Simulation summary

Task: estimate the HSE06+D3 result for TlInCl<sub>6</sub> (C2) ((001) in-plane biaxial strain of -3.6%, no out-of-plane cell relaxation) (remark: doubtful).
Answer: orientationally averaged effective hole mass (harmonic average) 2.391 m_0

Task: estimate the DFT (r2SCAN) result for Bi2Si3O9 (P63/m) (+0.75% biaxial strain in the (10-10) plane).
Answer: orientationally averaged effective hole mass (harmonic average) 2.107 m_0, total energy per atom referenced to zero strain 0.380 meV per atom and average of the two in-plane principal stresses (tension taken as positive) 0.946 GPa

Task: estimate the DFT (LDA) result for C<sub>12</sub>H<sub>12</sub>F<sub>12</sub> (P-1) (remark: doubtful).
Answer: orientationally averaged effective hole mass (harmonic average) 5.499 m_0

Q: What does r2SCAN+rVV10 give for Sb4SSe3Te2 (R3m) (-1% biaxial strain in the (0001) plane)?
A: The orientationally averaged effective hole mass (harmonic average) is 2.209 m_0.

Task: estimate the DFT (PBEsol) result for ordered Rb<sub>0.8</sub>Na<sub>0.2</sub>H (R-3m) (remark: doubtful).
Answer: orientationally averaged effective hole mass (harmonic average) 1.455 m_0

Q: What does DFT (r2SCAN) give for Pb<sub>3</sub>Sn<sub>2</sub>ZnTe<sub>6</sub> (C2/m) (remark: doubtful)?
A: The orientationally averaged effective hole mass (harmonic average) is 0.107 m_0.

Task: estimate the DFT (PBEsol) result for Mg2Pb3Se3S2 (Imm2) (+0.75% uniaxial strain along [100]).
Answer: orientationally averaged effective hole mass (harmonic average) 0.293 m_0, total energy per atom referenced to zero strain 0.302 meV per atom and uniaxial stress σ (positive in tension) 0.557 GPa

Task: estimate the HISS result for C₁₂H₈AgN₅O₃ (C2, No. 5) (at 2 GPa) (remark: doubtful).
Answer: orientationally averaged effective hole mass (harmonic average) 4.362 m_0

Q: What does TASK give for Ca<sub>3</sub>PbSe<sub>4</sub> (P4/mmm)?
A: The orientationally averaged effective hole mass (harmonic average) is 0.213 m_0.

Task: estimate the DFT (PBEsol) result for CuPS3 (P42/mnm).
Answer: orientationally averaged effective hole mass (harmonic average) 1.198 m_0

Task: estimate the r2SCAN+D3(BJ) result for TaNbI6Br2 (C2) (remark: doubtful).
Answer: orientationally averaged effective hole mass (harmonic average) 0.751 m_0

Task: estimate the HSE06+D3(BJ) result for C<sub>23</sub>H<sub>11</sub>F<sub>5</sub>Se<sub>2</sub>S<sub>2</sub> (P-1) (remark: doubtful).
Answer: orientationally averaged effective hole mass (harmonic average) 4.531 m_0